Simulation summary

## clean Ru(0001) surface, reaction SiH(NMe2)3 → Si(NMe2)3* + H* (SiH(NMe2)3 = tris(dimethylamino)silane) at a full inhibitor layer of (dimethylamino)trimethylsilane (bound by SiMe3(NMe2) → SiC5H14N* + ½ H2; 1.9 per nm²), 1.57 nm² supercell
rev-vdW-DF2//r2SCAN+rVV10 results
remark: not checked against measurements; the inhibitors move aside, over an unknown barrier
reaction energy before product desorption, relative to the separated reactants: -0.90 eV